First-principles data

AsIrO₆Rb (space group #149) by MACE-MPA-0 (machine-learned potential) (remark: without LO-TO splitting) => highest phonon wavenumber at q = 0 (without LO–TO splitting) 640 cm⁻¹
CoFe₃Nb₂ (space group #194), pressurized to 8 GPa by MACE-MPA-0 (machine-learned potential) => cell volume per atom 12.6 Å^3/atom
Al₄AuCuHf₆ (space group #139) by r2SCAN+rVV10 => formation energy from the elements -0.36 eV/atom
Bi₃LaMo₄N₁₂ (space group #5) by DFT (r2SCAN) => cell volume per atom 16.6 Å^3/atom
Al₄Mn₂Sc (space group #139), with the lattice vectors of ScMn₂Ga₄ by DFT (r2SCAN) => net magnetic moment μ 0.64 Bohr magnetons per atom
BrHSeSr (space group #186) by r2SCANh => cell volume per atom 28.0 Å^3/atom
Mo4AuGeC2 (space group P-6m2), -2.4% uniaxial strain along [11-20] by PBEsol+DMFT => calculated band gap 0.00 eV
Ag₃HfLiTe₄ (space group #215) by DFT (r2SCAN) => formation energy from the elements -0.58 eV/atom
HfSe₆Ti₂ (space group #12), ε_biax = -1.6% in the (001) plane by DFT (PBEsol) => cell volume per atom 22.6 Å^3/atom
AgAuNiSn₂ (space group #156) by PET-OMat-S (machine-learned potential) => cell volume per atom 19.9 Å^3/atom
NiAs-type MgTe by LC-ωPBE => calculated band gap 5.81 eV; vs lab value: MgTe (phase not stated): band gap 3.5 eV (approximate)
CrNi6As (space group P4/mmm) by DFT (PBEsol) => calculated band gap 0.00 eV